DFT (r2SCAN) run on β-trisilicon tetranitride (space group P6_3/m, no. 176), Zn_i finished: nearest-neighbour Zn–N distance, charge state +2 = 2.21 Å, nearest-neighbour Zn–N distance, charge state -2 = 2.58 Å